Simulation summary

compound, system, method, remark, result
amorphous SiO₂ surface bearing 4.1 OH groups per nm², "reaction O-H* + Ru(EtCp)2 → O-Ru(EtCp)* + EtCpH (Ru(EtCp)2 = bis(ethylcyclopentadienyl)ruthenium) at a full inhibitor layer of 2,2,6,6-tetramethyl-3,5-heptanedione (enol) (bound by Hthd + OH* → C11H19O2* + H2O; 1.4 per nm²), less one molecule per cell,, cell footprint 1.45 nm², gas pressure set to 10 Pa", transition-state theory on optB88-vdW//r2SCAN+rVV10, not checked against measurements; one patch of a glass that a learned potential made; the slab has a lower form; with estimated vibrations, "Arrhenius activation energy of the reaction from the adsorbed state (250 °C) 1.42 eV; log10 of the rate constant of the reaction from the adsorbed state in s⁻¹ (250 °C) -0.4; log10 of the reverse rate constant in s⁻¹ (250 °C) 4.2; Arrhenius activation energy of desorption of the gaseous product (250 °C) 2.16 eV; log10 of the rate constant of desorption of the gaseous product in s⁻¹ (250 °C) -5.3; log10 of the forward rate per site in s⁻¹, ignoring the reverse reaction (250 °C) -2.4"
non-crystalline Si₃N₄ with 4.3 surface NH₂ and 4.3 surface NH per square nanometer, "reaction N-H* + TiCl4 → N-TiCl3* + HCl at a full inhibitor layer of acetic acid (bound by AcOH + NH2* → C2H3O2* + NH3; 4.3 per nm²), less one molecule per cell,, cell footprint 1.16 nm², gas pressure set to 10 Pa", transition-state theory on rev-vdW-DF2//r2SCAN+rVV10, not checked against measurements; its edge-sharing tetrahedra may be unusually reactive; one patch of a glass that a learned potential made; the slab has a lower form; with estimated vibrations, Arrhenius activation energy of the reaction from the adsorbed state (250 °C) 1.23 eV; log10 of the rate constant of the reaction from the adsorbed state in s⁻¹ (250 °C) 1.2; log10 of the reverse rate constant in s⁻¹ (250 °C) 10.4; log10 of the reaction probability per collision (250 °C) -4.9
bare (0001) face of ruthenium, "reaction Ru(dmbd)(CO)3 → Ru(dmbd)(CO)2* + CO* (Ru(dmbd)(CO)3 = tricarbonyl(2,3-dimethylbutadiene)ruthenium) at a full inhibitor layer of pyridine (bound by pyridine → pyridine*; 2.5 per nm²), less one molecule per cell,, cell footprint 1.57 nm², gas pressure set to 10 Pa", transition-state theory on r2SCAN+rVV10, not checked against measurements; an unconfirmed saddle; with estimated vibrations, Arrhenius activation energy of the reaction from the adsorbed state (250 °C) 0.09 eV; log10 of the prefactor of the reaction from the adsorbed state in s⁻¹ (250 °C) 13.1; log10 of the rate constant of the reaction from the adsorbed state in s⁻¹ (250 °C) 12.2; log10 of the reverse rate constant in s⁻¹ (250 °C) 7.2; log10 of the reaction probability per collision (250 °C) 0.0
bare (110) face of tungsten, "reaction HfI4 → HfI3* + I* at a full inhibitor layer of acetic acid (bound by AcOH → C2H3O2* + ½ H2; 7.4 per nm²), cell footprint 1.48 nm², gas pressure set to 10 Pa", transition-state theory on r2SCAN+rVV10, "not checked against measurements; from a constrained structure, not a true saddle; with estimated vibrations", Arrhenius activation energy of the reaction from the adsorbed state (250 °C) 4.06 eV; log10 of the prefactor of the reaction from the adsorbed state in s⁻¹ (250 °C) 12.1; log10 of the rate constant of the reaction from the adsorbed state in s⁻¹ (250 °C) -27.0; log10 of the reaction probability per collision (250 °C) -41.0
bare (100) face of TiN, "reaction SiMe3(NEt2) → C7H18NSi* + H* (by C-H scission, on the surface's metal atoms; SiMe3(NEt2) = (diethylamino)trimethylsilane), cell footprint 1.16 nm², gas pressure set to 10 Pa", transition-state theory on optB88-vdW//r2SCAN+rVV10, r2SCAN+rVV10 missed its lab check on sticking probabilities; with estimated vibrations, Arrhenius activation energy of the reaction from the adsorbed state (250 °C) 1.64 eV; log10 of the rate constant of the reaction from the adsorbed state in s⁻¹ (250 °C) -2.0; log10 of the reverse rate constant in s⁻¹ (250 °C) 4.4; log10 of the reaction probability per collision (250 °C) -12.7
amorphous HfO2 with 6.7 OH per nm², "reaction [C2H5S]* + Hf(NMe2)4 → NMe2* + [C2H5S]Hf(NMe2)3 (Hf(NMe2)4 = tetrakis(dimethylamido)hafnium) at a full inhibitor layer of ethanethiol (bound by EtSH + OH* → C2H5S* + H2O; 3.3 per nm²), 1.19 nm² cell, gas at 10 Pa", transition-state theory on rev-vdW-DF2//r2SCAN+rVV10, "not checked against measurements; from a constrained structure, not a true saddle; one patch of a glass that a learned potential made; the products lie above the transition state; with estimated vibrations", Arrhenius activation energy of the reaction from the adsorbed state (250 °C) 0.78 eV; log10 of the rate constant of the reaction from the adsorbed state in s⁻¹ (250 °C) 5.6; log10 of the reaction probability per collision (250 °C) -14.5
amorphous Al₂O₃ surface bearing 7.2 OH groups per nm², "reaction O-H* + AlMe3 → O-AlMe2* + CH4 (AlMe3 = trimethylaluminium) at a full inhibitor layer of bis(dimethylamino)dimethylsilane (bound by SiMe2(NMe2)2 + H* → SiC4H12N* + C2H7N; 1.8 per nm²), cell footprint 1.11 nm², gas pressure set to 10 Pa", transition-state theory on rev-vdW-DF2//r2SCAN+rVV10, not checked against measurements; one patch of a glass that a learned potential made; the slab has a lower form; with estimated vibrations, Arrhenius activation energy of the reaction from the adsorbed state (250 °C) 1.02 eV; log10 of the rate constant of the reaction from the adsorbed state in s⁻¹ (250 °C) 3.2; log10 of the reverse rate constant in s⁻¹ (250 °C) -7.1; Arrhenius activation energy of desorption of the gaseous product (250 °C) 0.04 eV; log10 of the rate constant of desorption of the gaseous product in s⁻¹ (250 °C) 12.7; log10 of the reaction probability per collision (250 °C) -2.7
bare (111) face of copper, "reaction Ru(EtCp)2 → C14H17Ru* + H* (by C-H scission; Ru(EtCp)2 = bis(ethylcyclopentadienyl)ruthenium) at a full inhibitor layer of butanethiol (bound by BuSH → C4H9S* + ½ H2; 6.1 per nm²), less one molecule per cell,, cell footprint 1.48 nm², gas pressure set to 10 Pa", transition-state theory on r2SCAN+rVV10, not checked against measurements; an unconfirmed saddle; with estimated vibrations, Arrhenius activation energy of the reaction from the adsorbed state (250 °C) 2.21 eV; log10 of the prefactor of the reaction from the adsorbed state in s⁻¹ (250 °C) 13.9; log10 of the rate constant of the reaction from the adsorbed state in s⁻¹ (250 °C) -7.4; log10 of the reverse rate constant in s⁻¹ (250 °C) 6.9; log10 of the reaction probability per collision (250 °C) -19.3